Simulation summary

## monoclinic hafnium oxide (space group C2/m, #12)
SevenNet-0+D3(BJ) (machine-learned potential) results
relative energy (anatase structure taken as zero): 39.57 meV atom⁻¹